At the GFN1-xTB (tight binding) level, a neutral W self-interstitial (W$_{i}$) in WSi$_4$C$_5$ [R3m, no. 160] (40-site supercell) shows an electronic density of states near the Fermi level (within about 0.4 eV) of 0.175 states/eV per atom.